Calculated properties

ZrO2 (space group P42/nmc), +1% uniaxial strain along [001] by HSE12 → computed energy band gap 6.26 eV [experiment: unstrained ZrO2 (tetragonal, P42/nmc): band gap 5.8 eV]